## Si–H bond cleavage in Si(OH)2F-H by H2O in aqueous solution, extra explicit H2O: 3, medium: pure water, mechanism: associative
ωB97M-V/SMD//B3LYP-D4 results
remark: this method missed its lab check
Gibbs free energy barrier at 25 °C (largest rise from the reactants or any preceding minimum): 85.8 kJ mol⁻¹
log10 k (Eyring, per bond, k in s⁻¹, 25 °C, pure water): -2.2

## amorphous HfO2 surface with an OH density of 6.7 nm⁻², reaction butanal → butanal* (bound by its C and its O), 1.19 nm² supercell
r²SCAN+rVV10 results
remark: not checked against measurements; one patch of a glass that a learned potential made
ΔE, separated reactants → adsorbed products: -0.92 eV

## the reaction cyclo[CH(O)CHCH2CH2CHCH]* + O* → cyclo[CH(O)CHCH2CHCHCH]* + OH* on Ir(211)
harmonic transition-state theory on rev-vdW-DF2 results
remark: this method missed its lab check on barriers
log₁₀(k1/s⁻¹), forward step, per site with θ = 1 for each adsorbed reactant, T = 200 °C: -0.5
log₁₀(k1/s⁻¹), forward step, per site with θ = 1 for each adsorbed reactant, T = 300 °C: 1.8
log₁₀(k1/s⁻¹), forward step, per site with θ = 1 for each adsorbed reactant, T = 400 °C: 3.5
base-10 logarithm of the per-site reverse rate constant in s⁻¹ at 300 °C and unit coverages: -2.4

## IGZO (P2/m), iron dopant on a gallium site (Fe(Ga)), Ga and Zn ordered in rows, charge 0, spin 5/2, about Cs symmetry, nucleus: O with 1 Ga at 1.88 Å, 1 Fe at 1.92 Å and 1 Zn at 1.99 Å, 1.92 Å from the atom with the most spin, mean of 2 alike
r²SCAN on HSE06 geometries results
¹⁷O nuclear quadrupole coupling e²Qq/h: 4.05 MHz
net unpaired spin inside the atomic Voronoi polyhedron: 0.163 electrons

## gaseous [AlMe2(SMe)]2
PBE0-D3(BJ) results
permanent dipole moment: 2.99 D
HOMO eigenvalue: -7.35 eV
calculated HOMO-LUMO energy gap: 6.68 eV
ZPVE: 586.5 kJ mol⁻¹
standard entropy S° at 298 K: 584 J/(mol K)
strongest infrared absorption peak, harmonic wavenumber: 713 cm⁻¹

## Ga0.75Sc0.25N (wurtzite), Gd content 12.5% of cation sites, zero pressure, single Ga30Sc12Gd6N48 SQS realization, uniform (no nucleation or domain walls) switching through the layered hexagonal structure
HSE06 on r²SCAN+rVV10 geometries results
remark: 4f levels left out
calculated energy band gap (at the transition state): 2.45 eV

## bare (0001)-oriented Ru, band of the in-plane vibration of H bonded to three Ru (the lower in wavenumber of 2 such; one mode per cell) at the reacting site before the step NMe2* + H* → HNMe2 (earlier: HNMe2 dissociates at a bond to H), cell area 1.0 nm²
rev-vdW-DF2 results
remark: such values missed their lab check in r2SCAN+rVV10
band position (harmonic approximation): 756 cm⁻¹

## amorphous In-Ga-Zn-O (In:Ga:Zn = 1:3:6), Zn atom (with a share of the trapped electrons; neighbours O at 1.90, 2.06 and 2.10 Å; nearest metal In at 2.58 Å; 5.87 Å from the defect) at an O vacancy holding one H (charge -1; as H on metal; the missing O was bonded to 1 In, 1 Ga and 1 Zn; nearest metals Ga at 2.1 Å, Zn at 2.3 Å, Zn at 3.1 Å, In at 3.4 Å and Zn at 3.5 Å)
LAK ΔSCF on r²SCAN geometries results
remark: not checked against measurements; a learned potential made the glass; it may ionize in a larger cell; metals trap two of the electrons, and in HSE06 such forms are almost never as stable as charge +1; without the cell's charged background, about 0.2 eV higher per unit of positive charge
Zn 2p core-level binding energy shift relative to the Zn average in the defect-free film: -0.21 eV

## Pd cluster of 2 atoms on the Si(111) surface, each top Si site bearing a single CH3, lowest total energy among the structures sampled, no cluster-surface reaction
HSE06+D3(BJ)//r²SCAN+rVV10 results
remark: the same calculation in r2SCAN+rVV10 missed its lab check; an atom lies within the surface; a much lower form may have been missed; rests on an intact structure that is metastable against reacting with the surface; a lower structure may have been missed; the heaped form may be barely stable, or a saddle
per-atom atomisation energy of the adsorbed cluster into gas-phase atoms, leaving the clean slab: 1.50 eV

## amorphous In-Ga-Zn-O (In:Ga:Zn = 3:1:2), O atom (bonded to 3 In and 1 Zn at 1.96 to 2.31 Å), no defects, quench #6
r²SCAN with semicore states results
remark: such values missed their lab check; a learned potential made the glass
¹⁷O NMR quadrupolar coupling parameter C_Q: 2.43 MHz

## single gas-phase pair of neutral Na and Bi atoms, lowest electronic state found, relative to the separated-atom limit
scalar-relativistic Hartree-Fock results
remark: not checked against measurements
energy relative to the separated atoms at R = 0.25 Å: 8722.8 eV
energy relative to the separated atoms at R = 0.3 Å: 5621.8 eV
energy relative to the separated atoms at R = 0.35 Å: 3806.3 eV
energy relative to the separated atoms at R = 0.4 Å: 2673.2 eV
energy relative to the separated atoms at R = 0.45 Å: 1921.0 eV
energy relative to the separated atoms at R = 0.5 Å: 1403.6 eV

## elementary step CCN* → CN* + C* on NbSi2(10-12) with Si termination
harmonic transition-state theory on RPBE//rev-vdW-DF2 results
remark: the surface itself rearranges
log10(kf/s⁻¹) at 200 °C: -1.4
log10(kf/s⁻¹) at 300 °C: 1.2
log10(kf/s⁻¹) at 400 °C: 3.0
base-10 logarithm of the per-site reverse rate constant in s⁻¹ at 300 °C and unit coverages: 5.6

## Ga2O3 with an amorphous structure, O atom (bonded to 3 Ga; 3.11 Å from the defect) at an O vacancy holding one H (charge +1; as H on metal; the missing O was bonded to 3 Ga; nearest metals Ga at 1.8 Å, Ga at 1.8 Å, Ga at 2.6 Å, Ga at 3.1 Å and Ga at 3.4 Å)
LAK on r²SCAN geometries results
remark: such values missed their lab check; a learned potential made the glass; the sign means little, as η is near 1
¹⁷O NMR quadrupolar coupling parameter C_Q: 5.81 MHz

## bare Cu2O(111) surface, ordered monolayer of the thiol C12H10S (R-SH → RS* + H*, R = biphenyl-4-yl, H* on a surface anion)
r²SCAN+rVV10 on rev-vdW-DF2 geometries results
remark: not checked against measurements; a non-stoichiometric surface may be more stable; a small difference, which magnifies errors; at one density or more, the molecules pull a cation off the surface, and may etch it; at one density or more, includes a rearrangement of the surface
incremental reaction energy per added molecule (3.23 → 4.84 nm⁻², negative if exothermic): -1.5 eV

## near-interface trivalent silicon (two Si back bonds, one O back bond), HfO2/SiO2 bilayer on Si(001), 0.6 Å into the Si from interface 1, the upper (001) face of Si against SiO2, total charge 0, reaction: Si-H + HCl → Si-Cl + H2
HISS results
remark: one path at one site in one model; the products have a lower arrangement; not checked against measurements
energy of the final state with respect to the neutral passivated site alone and a free HCl molecule: 0.18 eV

## atomic O adsorbed on chlorinated rutile TiO2(110), with 2.6 terminal Cl and 2.6 bridging Cl per nm², coverage 0.87 per nm²
r²SCAN+rVV10 results
remark: not checked against measurements; depends on the slab's thickness; a bond of the surface opens
Ead (negative values indicate attraction to the surface): -3.02 eV
binding energy relative to ½ O2 (negative = more stable than ½ O2): -0.19 eV